DFT results

formula	case	method	remark	thermodynamic threshold (T = 0 K) [eV]
gas-phase DEA channel Sn(NH₂)₃ + e⁻ → Sn(NH₂)₂ + NH₂⁻	-	r²SCAN-D4//ωB97X-D3(BJ)	not checked against measurements	0.74
CFI⁺ + Cl + 2e⁻ channel in electron ionization of gaseous CFClI	-	B2GP-PLYP-D3(BJ)//ωB97X-D3(BJ)	not checked against measurements	11.93
the gas-phase dissociative ionization e⁻ + NEtMe → C2H5 + NMe⁺ (rearranged) + 2 e⁻	parent molecule: ethylmethylaminyl radical	CCSD(T)//ωB97X-D3(BJ)	not checked against measurements	10.68
gas-phase DEA reaction ZrCl₃(OSiH₃) + e⁻ → ZrCl₂(OSiH₃) + Cl⁻	-	CCSD(T)//ωB97X-D3(BJ)	not checked against measurements	1.46
the gas-phase dissociative ionization e⁻ + HfCpMe3 → HfCpMe2⁺ + CH3 + 2 e⁻	-	ωB97M-V//ωB97X-D3(BJ)	not checked against measurements	9.35
gas-phase ion-pair formation e⁻ + CuCp(OH) → Cu(OH)⁻ + Cp⁺ + e⁻	-	ωB97M-V//ωB97X-D3(BJ)	not checked against measurements; the double hybrid and the other functionals disagree	9.48
the gas-phase ion-pair formation e⁻ + GaCl2(OtBu) → GaCl2⁻ + OtBu⁺ (rearranged) + e⁻	-	ωB97M-V//ωB97X-D3(BJ)	not checked against measurements	6.43
gas-phase dissociative electron attachment e⁻ + Mo(NtBu)Br2 → Mo(NtBu)Br⁻ + Br	-	r²SCAN-D4//ωB97X-D3(BJ)	not checked against measurements	2.77
gas-phase dissociative ionization e⁻ + ZrCl3(NEtMe) → ZrCl3⁺ + NEtMe + 2 e⁻	-	r²SCAN-D4//ωB97X-D3(BJ)	not checked against measurements	11.47
gas-phase dissociative electron attachment e⁻ + Co(CO)(NO)(CNMe) → Co(NO)(CNMe)⁻ + CO	CNMe: methyl isocyanide	B2GP-PLYP-D3(BJ)//ωB97X-D3(BJ)	not checked against measurements	0.50
the gas-phase dissociative ionization e⁻ + HC3N → CHCC + N⁺ + 2 e⁻	parent molecule: cyanoacetylene	CCSD(T)//ωB97X-D3(BJ)	-	22.82
gas-phase dissociative ionization e⁻ + SnCl4(PMe3) → SnCl3(PMe3) + Cl⁺ + 2 e⁻	-	B2GP-PLYP-D3(BJ)//ωB97X-D3(BJ)	not checked against measurements	16.20
gas-phase dissociative electron attachment e⁻ + MnCp2 → MnCp + Cp⁻	-	r²SCAN-D4//ωB97X-D3(BJ)	not checked against measurements; a ground state's spin is unsure	1.23
gas-phase ion-pair formation e⁻ + SnMe3(SiH3) → SnMe3⁺ + SiH3⁻ + e⁻	-	ωB97M-V//ωB97X-D3(BJ)	not checked against measurements	7.74
gas-phase DEA reaction InClBr + e⁻ → InBr + Cl⁻	-	r²SCAN-D4//ωB97X-D3(BJ)	not checked against measurements	-1.47
ionizing electron–SF₄Cl collision yielding a SF₃Cl cation made of loosely bound fragments, neutral F and 2 free electrons in the gas phase	-	CCSD(T)//ωB97X-D3(BJ)	not checked against measurements	12.13
gas-phase dissociative ionization e⁻ + Hf(SiMe3)(OMe)3 → Hf(SiMe3)(OMe)2 + OCH3⁺ (rearranged) + 2 e⁻	-	ωB97M-V//ωB97X-D3(BJ)	not checked against measurements	12.65
the gas-phase ion-pair formation e⁻ + SiI4 → SiI3⁺ + I⁻ + e⁻	-	CCSD(T)//ωB97X-D3(BJ)	not checked against measurements	6.99
gas-phase ion-pair formation e⁻ + ZnMe(OMe) → Zn(OMe)⁻ + CH3⁺ + e⁻	-	ωB97M-V//ωB97X-D3(BJ)	not checked against measurements	11.30
gas-phase ion-pair formation e⁻ + MoMe(CO) → Mo(CO)⁺ + CH3⁻ + e⁻	-	CCSD(T)//ωB97X-D3(BJ)	not checked against measurements	8.88
dissociative attachment process e + CH₂FCF₂ → H + C₂HF₃⁻ in the gas phase	parent molecule: 1,1,2-trifluoroethyl radical	B2GP-PLYP-D3(BJ)//ωB97X-D3(BJ)	not checked against measurements	2.46
dissociative ionization of gaseous YH₂(NH₂) into YH(NH₂) + H⁺ + 2 e⁻ by electron impact	-	r²SCAN-D4//ωB97X-D3(BJ)	not checked against measurements	16.58
gas-phase ion-pair dissociation e⁻ + SiF₂ClBr → SiFClBr⁺ + F⁻ + e⁻	-	r²SCAN-D4//ωB97X-D3(BJ)	not checked against measurements	11.38
gas-phase ion-pair formation e⁻ + YMe2 → YMe⁺ + CH3⁻ + e⁻	-	ωB97M-V//ωB97X-D3(BJ)	not checked against measurements	8.45
the gas-phase ion-pair formation e⁻ + Ir(NH3) → Ir⁻ + NH3⁺ + e⁻	-	ωB97M-V//ωB97X-D3(BJ)	not checked against measurements	9.71
gas-phase dissociative electron attachment e⁻ + AlH3(NHMe2) → AlH3⁻ + HNMe2	-	CCSD(T)//ωB97X-D3(BJ)	not checked against measurements	1.02
gas-phase dissociative electron attachment e⁻ + WCp(CO)2(NO) → W(CO)2(NO) + Cp⁻	-	ωB97M-V//ωB97X-D3(BJ)	not checked against measurements	4.06
gas-phase ion-pair dissociation e⁻ + ZnFCl → ZnCl⁺ + F⁻ + e⁻	-	B2GP-PLYP-D3(BJ)//ωB97X-D3(BJ)	not checked against measurements	10.68
gas-phase DEA reaction MoOF₂ + e⁻ → MoOF + F⁻	-	B2GP-PLYP-D3(BJ)//ωB97X-D3(BJ)	not checked against measurements	2.19
the gas-phase ion-pair formation e⁻ + dmae → (CH3)2NCH2CHO⁺ + H⁻ + e⁻	parent molecule: 2-dimethylaminoethoxyl radical	ωB97M-V//ωB97X-D3(BJ)	not checked against measurements	7.86
gas-phase ion-pair dissociation e⁻ + ZrCl₄(AsH₃) → ZrCl₃(AsH₃)⁺ + Cl⁻ + e⁻	-	ωB97M-V//ωB97X-D3(BJ)	not checked against measurements	7.62
reaction SnH₂I(g) + e⁻ → SnH₂⁺(g, loosely bound complex) + I⁻(g) + e⁻	-	r²SCAN-D4//ωB97X-D3(BJ)	not checked against measurements	6.73